first transition state in the aqueous cleavage of the Ge-O bond of Ge(OH)3-OSiH3 (a cluster model of SiGe's oxide) by F⁻, 4 further explicit waters, etchant at 1 mol/L, associative path; at this point: Ge-F forms by B3LYP-D4/C-PCM => interatomic distance r(Ge-O) for the bond to the departing group 1.796 Å, imaginary-mode frequency ν$_i$ (magnitude) 106 cm-1, forming Ge–F bond distance 2.500 Å, ∠(forming bond, bond to LG) 169 deg
RhCl(CO)$_2$* dissociation into RhCl(CO)* and CO* on O-precovered Rh(211) (7.5 O/nm²), 1.07 nm² cell by harmonic transition-state theory on r²SCAN+rVV10//rev-vdW-DF2 (remark: the same calculation in rev-vdW-DF2 missed its lab check on clean surfaces' barriers; the layer rearranges into a higher form than its reference, and a lower one may exist; the barrier may be too high, as the path starts above the reactants' lowest state; the slab's lower magnetic state isn't used; may be too fast, as any rise to the separated fragments isn't counted) => log10(k$_f$/s⁻¹) at 200 °C 9.2, log10(k$_f$/s⁻¹) at 300 °C 10.0, log10(k$_f$/s⁻¹) at 400 °C 10.5
HfN (Fm-3m), free-standing 0.45 nm thick (100) film, 2 atomic layers, 300 K, current along [011] by PBEsol on rescaled r²SCAN geometries (remark: not checked against measurements) => ballistic electrical conductance per unit transverse length 7.87 G₀/nm, ballistic conductance per unit cross-sectional area 1.36 ×10¹⁵ S/m², per-area ballistic conductance ratio (G/A)/(G/A)_bulk 1.16, relative conductivity σ/σ$_{bulk}$ (constant-τ approximation, same τ for both) 0.857
amorphous In-Zn mixed oxide with a molar In-to-Zn ratio of 1:5, O vacancy (charge +2) by DFT-r2SCAN (remark: not checked against measurements; a learned potential made the glass; with the core hole its sign may differ; some sites aren't minima in HSE06; some sites include a lasting rearrangement of the glass) => 1σ of the initial-state O 1s ΔBE across 25 sites (mean over O within 4 Å of the defect, vs. the same atoms without the defect) 0.13 eV
amorphous Ga-Zn mixed oxide with a molar Ga-to-Zn ratio of 1:5, O atom (neighbours Ga at 1.81 Å (which has 4 O), Zn at 1.91 Å (4 O), Zn at 2.01 Å (4 O)), defect-free, quenched sample 2, 1 eV broadening, energy scale calibrated to ZnO's measured peak by r²SCAN with half a core hole (remark: not checked against measurements; a learned potential made the glass) => height of the only peak in the O K-edge absorption cross-section 1.44 Mb
single Si atom adsorbed on Cu(110) by transition-state theory on PBEsol with r²SCAN+rVV10's prefactor (remark: the same calculation in r2SCAN+rVV10 missed its lab check on barriers) => k$_{hop}$,2 per path, second-easiest direction (T = 25 °C) 9.4e-16 s⁻¹, k$_{hop}$,2 per path, second-easiest direction (T = 100 °C) 3.5e-10 s⁻¹, k$_{hop}$,2 per path, second-easiest direction (T = 250 °C) 0.00078 s⁻¹, k$_{hop}$,2 per path, second-easiest direction (T = 400 °C) 2.6 s⁻¹
HfO$_2$:(Y,W) in the polar Pca2₁ phase, on 6.25% and 3.12% of cation sites respectively, stress-free, one quasi-random Hf29Y2WO64 cell by DFT-r2SCAN (remark: not checked against measurements) => arithmetic mean of the Voigt and Reuss bulk moduli 208 GPa, modulus of rigidity (Hill average) 111 GPa
aqueous cleavage of the Si-C bond of Si(OH)2-CH2 in the ring Si(OH)2CH2(SiH2CH2) (a cluster model of SiC or SiCO) by HF, 3 further explicit waters, etchant at 1 mol/L, associative path by PBE0-D3(BJ)/SMD//B3LYP-D4 (remark: this method missed its lab check; the change with temperature is unreliable) => per-bond log10 TST rate (rate in s⁻¹) for 1 M etchant at T = 80 °C -2.8
AlN(10$\bar{1}$0) surface with each top-layer Al capped by one NH$_2$ and each top-layer N by one H, band of the Hf-N stretch of N bonded to two C and Hf (mixed with the rock of CH3 bonded to N; rock of CH3 bonded to C; one mode per cell) at the reacting site after the step N-H* + Hf(NEtMe)4 → N-Hf(NEtMe)3* + HNEtMe, 0.9 nm² cell by rev-vdW-DF2 (remark: the product may have lower forms) => mean bond length ⟨r⟩ of the stretching bonds 2.105 Å
single Fe adatom on one-layer MoSe$_2$, unreacted with the surface by r²SCAN+rVV10 (remark: this method missed its lab check) => energy released on adsorbing a free atom from vacuum (positive if exothermic) 1.66 eV
polar o-phase (Pca21) Hf$_{0.5}$Zr$_{0.5}$O$_2$ (111) film with 10 layers of metal ions and vacuum on both sides, polar axis c, Hf and Zr in alternate planes, bare by one-shot HSE06 on r²SCAN+rVV10 orbitals and geometries (remark: not checked against measurements; includes the effect of the field from its faces' net charge) => slab energy in excess of the bulk crystal divided by the total area of both surfaces 1.427 J m-2, E − E(bulk monoclinic P21/c) 268.3 meV per cation
N-covered Ru(10$\bar{1}$0) at a coverage of 17.4 N atoms/nm², starting from the clean surface, removal of one surface atom as Ru(g), 0.92 nm² cell by r²SCAN+rVV10 (remark: not checked against measurements; a rebuilt layer, which a real surface needn't reach; an upper bound; r2SCAN+rVV10's magnetism here may be an artefact) => ΔE$_{rem}$ (minimum over sites found, any ligands supplied by the surface) 7.52 eV